Calculated properties

formula; space group; system; method; remark; net moment [μB/atom]
trigonal Co3Si2Ge; P-3m1; -; LDA; -; 0.21
CrIr3; Pm-3m; (111) surface, 4.4 Å film; BLYP; -; 0.31
monoclinic Sn2VTiS8; P2/m; free-standing 2D crystal, 1-layer-thick film; r2SCAN+D3(BJ); -; 0.08
rhombohedral NdOF; -; (0001) surface plane, 19.5 Å thick layer; PBEsol; -; 1.00
triclinic VCsS3; P-1; (100) surface plane, 10.3 Å thick layer; PBEsol; -; 0.10
Ba2UCoO6; Fm-3m; -; HSE06; -; 0.30
tetragonal Fe4VTi3; P4/mmm; (110) surface plane, 8.2 Å thick layer; r²SCAN; doubtful; 0.27
tetragonal CuAgCo2; I4/mmm; (100) surface plane, 7.1 Å thick layer; r²SCAN; -; 0.97
tetragonal Au3TiMg2; P4/mmm; (110) surface plane, 6.7 Å thick layer; PBEsol; doubtful; 0.04
trigonal InMnCsCl6; P312; (11-20) surface plane, 13.1 Å thick layer; vdW-DF2; -; 0.56
rhombohedral MnCa2I6; R-3; free-standing 2D crystal, 1-layer-thick film; HSE06; -; 0.56
EuCrO3; -; (001) film, about 8 Å thick; r²SCAN; not the ground state; 1.80